formula; case; method; remark; Et − Ev (+2/0), 4H-SiC [eV]
an O vacancy with added NH near the interface of nitrided SiO2 on the polar faces of 4H-SiC; 0.9 Å into the amorphous SiO2 from interface 1, the Si face, (0001), of 4H-SiC against nitrided SiO2; TASK; "one site in one model; the passivant doesn't stay bonded at the defect; includes a wider rearrangement of the stack; its rebonding leaves an atom further out short of a bond; the same calculation in HSE06 missed its lab check"; 0.41